Simulation summary

crystal  symmetry  functional  result
Fr2RaI4  C2/m, monoclinic  r2SCAN+rVV10  formation energy -1.82 eV per atom
Nb3VMo  C2/m, monoclinic  r²SCAN  field gradient Vzz (V) -0.66 ×10²¹ V/m²; field gradient's asymmetry (V) 0.41; quadrupole coupling size (V) 0.835 MHz; highest NQR line (V) 0.176 MHz; field gradient Vzz (Mo) 0.94 ×10²¹ V/m²; field gradient's asymmetry (Mo) 0.71